Simulation summary

- NH2 adsorbed on Ru(0001) precovered with 1.9 chd per nm², 1.59 nm² cell, chd: 1,3-cyclohexadiene: RPBE//rev-vdW-DF2 (remark: the same calculation in rev-vdW-DF2 missed its lab check on clean surfaces; the clean surface's cell may differ in width) weakening of adsorption relative to the clean surface (positive if weaker) 0.18 eV